r²SCAN gives amorphous Fe54Co18Ta18B10 (remark: a learned potential made the glass) a density of 10.17 g/cm³, a mean coordination of 12.4, a mean bond length of 2.593 Å and a formation energy of 0.0601 eV/atom. r2SCAN with HSE06's shift predicts that germanium-arsenic-selenium glass (46 at.% Ge, 19 at.% As and 35 at.% Se) (remark: a learned potential made the glass; this method failed a lab check: Tauc gap, between like materials) has a calculated Tauc gap of 0.631 eV. r2SCAN+rVV10 gives amorphous Ge46S22Se19Te13 (remark: a learned potential made the glass) a density of 4.482 g/cm³, a Young's modulus of 29.9 GPa, a mean coordination of 2.90, a mean bond length of 2.476 Å and a formation energy of -0.115 eV/atom. r2SCAN+rVV10 predicts that Si30.1Al11.1O22.3N36.4 glass (remark: a learned potential made the glass) has a density of 2.889 g/cm³, a Young's modulus of 180 GPa, a mean coordination of the cations of 4.07, a mean bond length of 1.750 Å and a formation energy of -1.78 eV/atom. r2SCAN with HSE06's shift gives In32.8W4.5O62.7 glass (remark: a learned potential made the glass) a calculated Tauc gap of 2.83 eV and a refractive index at 633 nm of 2.114. r2SCAN+rVV10 gives In23.4Zn15.9Mg4.9O55.8 glass (remark: a learned potential made the glass) a density of 6.245 g/cm³, a Young's modulus of 111 GPa, a mean coordination of the cations of 5.00, a mean bond length of 2.095 Å and a formation energy of -1.80 eV/atom. r²SCAN gives glassy Co4Fe3NbB2 (remark: a learned potential made the glass) a density of 7.992 g/cm³, a mean coordination of 12.1, a mean bond length of 2.487 Å and a formation energy of -0.0154 eV/atom. r2SCAN with HSE06's shift gives Si19.3Al9.8Sr8.7O62.1 glass (remark: a learned potential made the glass) a calculated Tauc gap of 6.26 eV and a refractive index at 633 nm of 1.559. r2SCAN+rVV10 predicts that Hf18.4Zr11.2Al4.4O65.9 glass (remark: a learned potential made the glass) has a density of 7.550 g/cm³, a Young's modulus of 152 GPa, a mean coordination of the cations of 6.25, a mean bond length of 2.080 Å and a formation energy of -3.65 eV/atom. r²SCAN gives In29.4Zn13.2O57.4 glass (remark: a learned potential made the glass) a static dielectric constant of 15.5. r²SCAN gives Nb10.2Al2.2Te19.5O68 glass (remark: a learned potential made the glass) a static dielectric constant of 22.4. r2SCAN with HSE06's shift gives amorphous Y50Nb22La16Al12 oxide (remark: a learned potential made the glass) a calculated Tauc gap of 4.73 eV and a refractive index at 633 nm of 2.028. HSE predicts that La18.2Si18.2O63.6 glass (remark: a learned potential made the glass) has a calculated gap with tail states of 5.65 eV. r2SCAN+rVV10 predicts that Zn29.9Al16.1O54 glass (remark: a learned potential made the glass) has a density of 4.439 g/cm³, a Young's modulus of 100 GPa, a mean coordination of the cations of 4.12, a mean bond length of 1.906 Å and a formation energy of -2.21 eV/atom. r2SCAN+rVV10 predicts that germanium-antimony-tellurium-selenium glass (22 at.% Ge, 5 at.% Sb, 49 at.% Te and 24 at.% Se) (remark: a learned potential made the glass) has a density of 5.105 g/cm³, a Young's modulus of 17.7 GPa, a mean coordination of 2.57, a mean bond length of 2.610 Å and a formation energy of -0.0261 eV/atom. r²SCAN gives amorphous Ge19Se58Te23 (remark: a learned potential made the glass) a static dielectric constant of 12.7. r²SCAN predicts that germanium-silicon-selenium glass (38 at.% Ge, 25 at.% Si and 37 at.% Se) (remark: a learned potential made the glass) has a static dielectric constant of 13.8. r2SCAN with HSE06's shift predicts that indium-arsenic-selenium glass (17 at.% In, 48 at.% As and 35 at.% Se) (remark: a learned potential made the glass; this method failed a lab check: Tauc gap, between like materials) has a calculated Tauc gap of 1.00 eV. r2SCAN+rVV10 predicts that Si20.1B15.8O64 glass (remark: a learned potential made the glass) has a density of 2.056 g/cm³, a Young's modulus of 41.9 GPa, a mean coordination of the cations of 3.56, a mean bond length of 1.524 Å and a formation energy of -2.79 eV/atom. r2SCAN+rVV10 gives arsenic-antimony-selenium glass (23 at.% As, 23 at.% Sb and 54 at.% Se) (remark: a learned potential made the glass) a density of 4.928 g/cm³, a Young's modulus of 18.1 GPa, a mean coordination of 2.50, a mean bond length of 2.552 Å and a formation energy of -0.101 eV/atom. r2SCAN with HSE06's shift predicts that amorphous HfO₂-GeO₂ (molar ratio 93:7) (remark: a learned potential made the glass) has a calculated Tauc gap of 5.45 eV and a refractive index at 633 nm of 2.065. r2SCAN+rVV10 gives Si11.1Sr10.3B9.2Ti7.7O61.7 glass (remark: a learned potential made the glass) a mean bond length of 2.039 Å and a formation energy of -3.06 eV/atom. r2SCAN+rVV10 gives Si21.2Al9.9Mg2.1P2.1O64.7 glass (remark: a learned potential made the glass) a density of 2.342 g/cm³, a Young's modulus of 72.6 GPa, a mean coordination of the cations of 4.10, a mean bond length of 1.686 Å and a formation energy of -2.96 eV/atom. r2SCAN with HSE06's shift gives amorphous As49Ge20S31 (remark: a learned potential made the glass) a refractive index at 1550 nm of 3.185.